Q: What does r2SCAN give for the vacancy-H pair (Vac_O–H_i) in HfZrO4 [Pc, No. 7] (on the O site with 1 Hf + 2 Zr neighbours at a mean 2.11 Å, net spin 1 μB at charge -2 and 0 μB at charge -3) (remark: one charge would lose its carrier to a band; the host also self-traps holes; such values missed their lab check)?
A: The emission width at 0 K (hole capture at charge -3) is 0.44 eV.

Task: estimate the HSE06 result for the W interstitial (W_i) in α-Al2O3 (net spin 1 μB at charge -1 and 0 μB at charge -2) (remark: one charge is never the lowest (negative U); such values missed their lab check).
Answer: emission width at 0 K (hole capture at charge -2) 0.68 eV

Q: What does HSE06 give for N on O's site in Cu2O [Pn-3m] (net spin 1 μB at charge 0 and 0 μB at charge -1) (remark: such values missed their lab check)?
A: The emission width at 0 K (electron capture at charge 0) is 0.13 eV and the emission width at 0 K (hole capture at charge -1) is 0.12 eV.

Task: estimate the HSE06 result for Ge on Al's site next to a vacancy of N in wurtzite AlN [P63mc] (net spin 0 μB at charge -2 and 1 μB at charge -3) (remark: such values missed their lab check).
Answer: emission width at 0 K (hole capture at charge -3) 0.45 eV

Q: What does r2SCAN give for Al on Ga's site next to a vacancy of Ga in wurtzite GaN [P63mc] (net spin 2 μB at charge -1 and 1 μB at charge -2) (remark: such values missed their lab check)?
A: The emission width at 0 K (electron capture at charge -1) is 0.31 eV and the emission width at 0 K (hole capture at charge -2) is 0.31 eV.

Q: What does HSE06 give for the Se-Ni pair (Se_Si–Ni_i) in Si (net spin 1 μB at charge +1 and 0 μB at charge 0) (remark: such values missed their lab check)?
A: The emission width at 0 K (electron capture at charge +1) is 0.06 eV and the emission width at 0 K (hole capture at charge 0) is 0.06 eV.

Q: What does HISS give for interstitial Ga (Ga_i) in GaP (net spin 1 μB at charge +2 and 0 μB at charge +1, in a metastable form at charge +1) (remark: such values missed their lab check)?
A: The emission width at 0 K (electron capture at charge +2) is 0.16 eV and the emission width at 0 K (hole capture at charge +1) is 0.17 eV.

Task: estimate the HISS result for C on O's site next to a vacancy of O in alpha-quartz SiO2 [P3221] (net spin 2 μB at charge 0 and 1 μB at charge -1) (remark: the spin is unsure; such values missed their lab check).
Answer: emission width at 0 K (electron capture at charge 0) 0.71 eV and emission width at 0 K (hole capture at charge -1) 0.72 eV